HSE06 gives Fe substituting for Sn (site 2 of 2) in HgZnSn2Sb4 (I-4) (1 in 8) (remark: doubtful: the moment doesn't fit the electron count, so bands are partly filled on this k-mesh) a calculated E_gap (HOMO-LUMO) of 0.000 eV, a net spin magnetic moment per cell of 3.743 μ_B and a largest atomic spin magnetic moment of 3.511 μ_B. PET-OMAD-S (machine-learned potential) predicts that Sc₁₂Ga₂AlZn (Imm2) has a shear sound speed (polycrystalline) of 3.134 km s⁻¹ and an elastic-constant Debye temperature TD of 378.4 K. r2SCAN+rVV10 predicts that Co2WSi2 (I4/mmm) has a volume of 12 Å³/atom. HISS predicts that a (100)-oriented surface of LaZn₄ (Cmcm) (12.5 Å slab) (remark: doubtful) has an electronic DOS in a window of about ±0.2 eV centered on the Fermi energy of 0.460 states/eV per atom. PBEsol gives a (001)-oriented surface of wolframite-type NiMoO₄ (9.7 Å slab) (remark: not the ground state) a surface energy γ of 1.1 J/m2. r2SCAN+rVV10 predicts that neutral antisite Cd on the Sn sublattice in PbCdSn₂Se₄ (Pmmm) (calculated in a cell of 32 atoms) has a calculated E_gap (HOMO-LUMO) of 0.000 eV. HISS predicts that a (001)-oriented surface of MnCo₄Ge₆ (I4̄2m) (12.8 Å slab) (remark: doubtful: it includes the strain energy of another functional's geometry) has a surface energy γ of 1.2 J/m2. OFR2 predicts that TaMoSe3Te (Pmm2) has an electronic DOS in a window of about ±0.4 eV centered on the Fermi energy of 0.611 states/eV per atom. r2SCAN+rVV10 gives a free-standing 2D crystal of PbSnSSe (Pm) (2-layer-thick film) (remark: doubtful) a conduction band minimum below the vacuum level of 5.1 eV. HSE06 gives CoGa₅ (I4/mcm) an electronic DOS in a window of about ±0.4 eV centered on the Fermi energy of 0.256 states/eV per atom. HSE06 gives substitutional S on the I site (site 1 of 3) in CsBe₂I₅ (C2) (1 out of 20) a calculated width of the largest electronic gap close to EF of 3.826 eV, a calculated E_gap (HOMO-LUMO) of 1.253 eV, a net spin magnetic moment per cell of 1 μ_B and a largest atomic spin magnetic moment of 0.448 μ_B. rVV10 gives the neutral Ga vacancy (site 2 of 3) in In₃Ga₃S₂Se₄ (P3m1) (calculated in a cell of 36 atoms) (remark: doubtful: the moment doesn't fit the electron count, so bands are partly filled on this k-mesh) a net spin magnetic moment per cell of 0.592 μ_B and a largest atomic spin magnetic moment of 0.046 μ_B.